DFT results

Ta-Pd-Pt compound TaPd2Pt5 in I4/mmm / DFT-r2SCAN / unscreened plasma frequency: 3.55 eV / Fermi-surface rms average of vF: 2.70 ×10⁵ m/s / ρ0λ product: 13.5 ×10⁻¹⁶ Ω m² / minimum unscreened plasma frequency: 2.58 eV / ħω_p (max): 3.94 eV / ρλ product along the best axis: 11.4 ×10⁻¹⁶ Ω m²
W-Fe-Pd compound WFe4Pd in F-43m / DFT-r2SCAN / unscreened plasma frequency: 3.72 eV / Fermi-surface rms average of vF: 3.16 ×10⁵ m/s / ρ0λ product: 11.9 ×10⁻¹⁶ Ω m² / degree of transport spin polarisation: -4 %
Ti-Fe-Ga compound TiFe14Ga in Cmmm / DFT-r2SCAN / unscreened plasma frequency: 4.12 eV / Fermi-surface rms average of vF: 3.79 ×10⁵ m/s / ρ0λ product: 12.9 ×10⁻¹⁶ Ω m² / minimum unscreened plasma frequency: 3.99 eV / ħω_p (max): 4.32 eV / ρλ product along the best axis: 10.9 ×10⁻¹⁶ Ω m²
La-Ir-Ga compound La3Ir2Ga4 in C2/m / DFT-r2SCAN / unscreened plasma frequency: 2.55 eV / Fermi-surface rms average of vF: 2.83 ×10⁵ m/s / ρ0λ product: 23.3 ×10⁻¹⁶ Ω m² / minimum unscreened plasma frequency: 2.24 eV / ħω_p (max): 2.85 eV / ρλ product along the best axis: 20.0 ×10⁻¹⁶ Ω m²